Calculated properties

[HSE06-D3(BJ) on r2SCAN+rVV10 geometries] van der Waals heterostructure of monolayer GaS on polar monolayer Ga2Te3 (α-In2Se3 structure), 2×2 on √3×√3 R30°, polar layer lattice-matched by strain and polarized away from GaS, contact on its octahedral side (remark: not checked against measurements): vacuum-to-vacuum electrostatic potential step (top minus bottom) = -0.830 V